DFT results

crystal & space group & method & result \\
\hline
Ca2SeI2 & R-3m & r²SCAN+rVV10 shifted to the HSE06 gap & refractive index at 589 nm (across c) 2.13; refractive index at 589 nm (along c) 2.12 \\
K8Co3O8 & C2/m & HSE06 & sizes of the largest moments within atomic spheres (Co) 2.72 μB; sizes of the largest moments within atomic spheres (O) 0.34 μB \\
Ca3TaO6 & R-3 & r²SCAN & electrons per atom (filled shells, Ta 5d) 2.3; band centre from the Fermi level (filled shells, Ta 5d) -3.05 eV; electrons per atom (filled shells, O 2p) 5.1; band centre from the Fermi level (filled shells, O 2p) -1.57 eV \\
C4H6AuClN2 & P-1 & r²SCAN+rVV10 & formation energy -0.13 eV/atom \\
ScPaTe4 & C2/m & HSE06 & calculated band gap 1.43 eV \\
SbP2O6F2 & P-3 & r²SCAN+rVV10 & elastic constant (C15) -0.4 GPa \\
CuMgInTe3 & Cm & r²SCAN+rVV10 shifted to the HSE06 gap & refractive index at long wavelengths 2.80; electronic permittivity 7.87; refractive index at 589 nm 3.24; birefringence at long wavelengths 0.078; birefringence at 589 nm 0.481; onset of direct absorption at 1 per μm 1.54 eV \\
C8H14O5 & P21 & r²SCAN+rVV10 & electron mass (at 5° from [10−1]) 1.0 m_e; electron mass (along b) 2.5 m_e; electron mass (at 25° from [101]) 4.7 m_e \\